formula; symmetry; system; theory; remark; result
Mo; Im-3m, #229; Al-Cl pair (Al on Mo's site and Cl on Mo's site), supercell of 108 sites, pair 3.07 Å apart on sites 2.73 Å apart, no host atom adjacent to both; RPBE on rescaled r2SCAN geometries; "the same calculation in r2SCAN missed its lab check on indium's pairs in Cu and Ag; may not be converged with the k-mesh"; binding energy (positive for attraction) -0.062 eV
diamond cubic Si; -; substitutional B dopant, charge state -1; r2SCAN + T-matrix; not checked against measurements; lowest resonance frequency of phonon scattering from scattering phase shifts, sharp and broad resonances alike 7.0 THz
amorphous SiO2 with 4.1 OH per nm²; -; band of the antisymmetric Si-Cl stretch of Cl bonded to Si (one mode per cell) at the reacting site after the step O-H* + Si(nPr)Cl3 → O-Si(nPr)Cl2* + HCl, 1.5 nm² cell; rev-vdW-DF2; "not checked against measurements; one small patch, and a learned potential made the glass; the product may have lower forms"; IR intensity per cell with the field normal to the surface 51 km/mol
hydroxylated m-HfO2(-111) slab with 2.3 singly coordinated and 2.3 bridge-bonded OH groups per nm² of surface; -; "surface Hf atom (bonded to 6 O, and to O of the adsorbate; 1.5 Å below the adsorbate-free surface's top heavy atom) beside the adsorbed product of the step O-MoCl4* + H2O → O-MoCl3(OH)* + HCl (earlier: MoCl5 binds at O-H and loses Cl as HCl), θ = 0.76 nm⁻²"; r2SCAN+rVV10; the product may have lower forms; "length of the shortest hafnium–oxygen bond 2.05 angstrom; longest Hf-O bond distance 2.43 angstrom; surface–adsorbate Hf–O bond length 2.14 angstrom"